Q: What does harmonic transition-state theory on rev-vdW-DF2 give for the reaction cyclo[CH2CH2CH2CH2CH2CH2]* → cyclo[CH2CH2CH2CH2CH2CH]* + H* on Al-terminated Al3Ti(110) (remark: this method missed its lab check on barriers)?
A: The 200 °C forward rate constant, log10(k/s⁻¹) is -3.4, the 300 °C forward rate constant, log10(k/s⁻¹) is -0.6, the 400 °C forward rate constant, log10(k/s⁻¹) is 1.3, the common logarithm of the rate constant of the back reaction in s⁻¹ per site, at 300 °C and unit coverages is 4.0 and the log10 of the fraction of gas-phase collisions with the surface that lead to reaction at 300 °C is -12.5.

Q: What does r2SCAN+rVV10 give for an inhibitor layer of trimethoxy(phenyl)silane (bound by SiPh(OMe)3 → SiC8H11O2* + CH3O*) on clean TiN(100) (supercell area of 1.78 nm²) (remark: this method missed its lab check on layers' densities and losses; the full layer's count is a toss-up)?
A: The ΔE_rxn per added molecule, 0.6 → 1.1 nm⁻² is -2.18 eV and the ΔE_rxn per added molecule, 1.1 → 1.7 nm⁻² is -1.69 eV.

Q: What does HSE06 (relaxed in HSE06) give for amorphous In-Ga-O (In:Ga = 1:2) containing one interstitial O₂ molecule (at the edge of a void, settling at charge 0 as a triplet O₂ molecule attached by a 2.48 Å O–In bond, the remaining O having zero metal coordination) (remark: a learned potential made the glass; not checked against measurements, and a related check on crystals missed; one site in one model)?
A: The effective U parameter (correlation energy) is 0.06 eV.

Q: What does r2SCAN ΔSCF give for an O atom (neighbours Zn at 2.02 Å (which has 4 O), In at 2.11 Å (5 O), In at 2.12 Å (5 O), In at 2.27 Å (5 O); 2.54 Å from the defect) at an O vacancy (charge +2; the missing O was bonded to 3 In; nearest metals In at 2.1 Å, In at 2.2 Å, In at 2.2 Å, Zn at 3.0 Å and In at 3.2 Å) in InGaZnO₄ in the amorphous state (remark: not checked against measurements; a learned potential made the glass; without the cell's charged background, about 0.2 eV higher per unit of positive charge)?
A: The O 1s XPS binding energy shift vs. the mean over O atoms in the defect-free film is 0.33 eV.

Q: What does optB88-vdW//rev-vdW-DF2 give for atomic bromine adsorbed as a layer on Rh(111) (A = 1.01 nm²)?
A: The mean energy of formation per adsorbate from Br₂(g) at 8.9 per nm² is -1.60 eV, the mean energy of formation per adsorbate from Br₂(g) at 10.9 per nm² is -1.19 eV and the mean energy of formation per adsorbate from Br₂(g) at 11.9 per nm² is -1.05 eV.

Task: estimate the LAK on r2SCAN geometries result for an O atom (bonded to 1 In, 1 Ga and 1 Zn; 3.04 Å from the defect) at an O vacancy (charge +2; the missing O was bonded to 3 In and 1 Ga; nearest metals In at 2.0 Å, In at 2.4 Å, In at 2.7 Å, Ga at 2.9 Å and In at 3.2 Å) in a-In–Ga–Zn–O with cation ratio In:Ga:Zn = 4:2:3 (remark: such values missed their lab check; a learned potential made the glass).
Answer: electric quadrupole coupling constant C_Q of the O-17 nucleus 6.90 MHz

Task: estimate the LAK on r2SCAN geometries result for a Zn atom (bonded to 4 O; 2.30 Å from the defect) at interstitial H (charge -1; as a hydroxyl; nearest metals Zn at 2.3 Å, Zn at 2.3 Å, Ga at 2.5 Å, Ga at 2.8 Å and In at 3.0 Å) in a-In–Ga–Zn–O with cation ratio In:Ga:Zn = 1:1:2 (remark: such values missed their lab check; a learned potential made the glass; metals trap two of the electrons, and in HSE06 such forms are almost never as stable as charge +1).
Answer: ⁶⁷Zn quadrupole coupling C_Q (eQV_zz/h) 18.4 MHz

Q: What does DD-r2SCAN give for the Hf self-interstitial (Hfᵢ) in baddeleyite-type HfO₂ (M_tot = 1 μ_B at q = +1, M_tot = 0 μ_B at q = 0, metastable state at q = +1) (remark: such barriers missed their lab check, and real ones can be far lower)?
A: The classical electron capture barrier at charge +1 from the configuration coordinate diagram is 0.15 eV and the electron capture barrier from Marcus theory (initial charge state +1) is 0.11 eV.

Task: estimate the DD-RSH-CAM result for Sc on Mg's site in rutile MgF2 (space group P42/mnm).
Answer: r_min(Sc–F), charge state q = +1 2.00 Å, off-center distance of the Sc dopant, charge state +1 0.00 Å, r_min(Sc–F), charge state q = 0 2.09 Å, off-center distance of the Sc dopant, charge state 0 0.00 Å, r_min(Sc–F), charge state q = -1 2.12 Å and off-center distance of the Sc dopant, charge state -1 0.21 Å

Q: What does detailed balance with unit sticking on optB88-vdW//rev-vdW-DF2 give for CH₃NCH₂* on Ni(111) (remark: the same calculation in rev-vdW-DF2 missed its lab check on binding energies)?
A: The base-10 logarithm of the desorption rate constant in s⁻¹ at 200 °C is 4.2, the base-10 logarithm of the desorption rate constant in s⁻¹ at 300 °C is 6.5 and the base-10 logarithm of the desorption rate constant in s⁻¹ at 400 °C is 8.1.

Q: What does r2SCAN + Landauer transport give for the Σ37 (743)[-111] symmetric tilt grain boundary in CsCl-type NiAl (remark: this method missed its lab check on pure metals' clean boundaries; a lower structure may exist; may depend on the cell's size)?
A: The areal resistance is 0.432 fΩ m², the electron reflection coefficient R (mean) is 31.2 % and the Landauer–Büttiker conductance per unit area is 0.7211 ×10¹⁵ S/m².

Task: estimate the ωB97X-D3(BJ) result for the transition state for gas-phase oxidative addition of H₂O to Rh(CH₂CHCH₂)(CO)₂ to give RhH(CH₂CHCH₂)(OH)(CO)₂ (reaction path with spin multiplicity 1).
Answer: imaginary frequency ν‡ (absolute value) 1094 1/cm and overall charge on the first reactant's atoms by Hirshfeld (stockholder) partitioning 0.22 e

Task: estimate the LDA result for a bilayer of WSSe (S-W-Se from the bottom) on MoSe2 midway between AbA BcB and AbA CaC stacking (atomic planes listed from the bottom, A/B/C for anions, layers strained to share one in-plane unit cell) (remark: not checked against measurements).
Answer: stacking energy relative to AbA BcB 23.45 meV per unit cell, vertical separation between the closest atomic planes of neighboring layers 3.113 Å and electrostatic potential difference (vacuum above minus vacuum below) 628.9 mV

Task: estimate the ωB97M(2)//PBE0-D3(BJ) result for the gas-phase reaction Se(OtBu)2 + H2O → Se(OH)(OtBu) + tBuOH (remark: not checked against measurements; the barrier from the reactants' complex may be much higher).
Answer: one-step enthalpic barrier at 298 K, measured from the isolated reactants 135.6 kJ/mol

Task: estimate the r2SCAN+rVV10//rev-vdW-DF2 result for SiHCl₂(ads) → SiCl₂(ads) + H(ads) on the Mo(110) surface (remark: not checked against measurements).
Answer: reaction energy with each species adsorbed separately -0.22 eV

Task: estimate the DLPNO-CCSD(T)/CBS//B3LYP-D4 plus ωB97M-V/SMD solvation result for the aqueous cleavage of the Si-O bond of Si(NH2)2(OH)-OSiH3 (a cluster model of silicon oxynitride) by HF (3 further explicit waters, etchant at 1 mol/L, associative path) (remark: this method missed its lab check; probably overstates the barrier, as another protonated group would leave first).
Answer: ΔG‡(25 °C, largest rise from reactants or any earlier minimum) 78.8 kJ/mol and log₁₀(k_TST/s⁻¹) per bond (25 °C, [etchant] = 1 M) -1.0